{"formula": "MgTiZn", "sg": "P4/nmm", "xc": "r2SCAN", "density of states within about 0.2 eV of the Fermi level [states/eV per atom]": 0.595, "Drude plasma energy (mean over directions) [eV]": 3.894, "Drude plasma energy (in the basal plane) [eV]": 4.335, "Drude plasma energy (along c) [eV]": 2.811, "resistivity times mean free path, ρλ (mean over directions) [10⁻¹⁶ Ω m²]": 14.40, "resistivity times mean free path, ρλ (in the basal plane) [10⁻¹⁶ Ω m²]": 12.09}
{"formula": "Cu₂P₂Zr", "sg": "No. 164", "case": "[0001] axis strained uniaxially by +4.5%", "xc": "r2SCAN", "density of states within about 0.2 eV of the Fermi level [states/eV per atom]": 0.156, "energy relative to the unstrained cell [meV/atom]": 18.21, "uniaxial stress, positive in tension [GPa]": 8.255}